Calculated properties

Calculations on Ge2Sb2S5 (space group P-3m1) with r2SCAN+rVV10 yield a volume per atom of 22 Å^3/atom.
With r²SCAN, we obtain for Ti4CO (space group Imma) a surface energy γ of the lowest-energy face in its most stable termination of 1.75 J/m2 and a work function of the most stable termination of the lowest-energy surface of 3.84 eV.
Calculations on the (001) surface of Hf4GaC2 (space group Cmcm) with r²SCAN yield a surface formation energy of 2.2 J/m2.
Calculations on Sr2BiH (space group P4/nmm) with r2SCAN+rVV10 yield a crystallographic density Dx of 4.64 g/cm³, an energy relative to competing phases of 247 meV per atom, an E_coh of 2.94 eV/atom and a DOS at EF of 0.40 per eV per atom.
Calculations on RbTi3NbO9 (space group Pmn21) with r²SCAN yield a K0 of 137 GPa.
Calculations on CuSi15N32 (space group R-3) with r²SCAN yield a crystallographic density Dx of 4.39 g/cm³, an energy relative to competing phases of 429 meV per atom and an E_coh of 5.24 eV/atom.
With HSE06, we obtain for Ag2BeSnS4 (space group I-42m) a volume per atom of 21 Å^3/atom.
Calculations on ZnHf(BO3)2 (space group R-3) with r2SCAN+rVV10 yield a ΔHf of -2.8 eV/atom.